Task: estimate the RPBE result for a singly coordinated O bonded to one Si near the a-SiO<sub>2</sub>/monolayer MoS<sub>2</sub> interface (1.1 Å into the amorphous SiO2 from interface 2, total charge 0, reaction: O-H + H′2 → O-H′ + HH′) (remark: one path at one site in one model; the same calculation in HSE06 missed its lab check).
Answer: energy of the initial state relative to the neutral passivated site alone and H2 in the gas 0.00 eV, energy of the transition state relative to the neutral passivated site alone and H2 in the gas 3.04 eV and energy of the final state relative to the neutral passivated site alone and H2 in the gas 0.07 eV

Q: What does r²SCAN give for a Si dangling bond (backed by three Si, a centre of the Pb family) near the interface of SiO<sub>2</sub> on Si(001) (0.9 Å into the Si from interface 1, total charge 0, reaction: Si-H + H′2 → Si-H′ + HH′) (remark: one path at one site in one model; the same calculation in HSE06 missed its lab check)?
A: The energy of the initial state relative to the neutral passivated site alone and H2 in the gas is 0.10 eV, the energy of the transition state relative to the neutral passivated site alone and H2 in the gas is 2.74 eV and the energy of the final state relative to the neutral passivated site alone and H2 in the gas is 0.24 eV.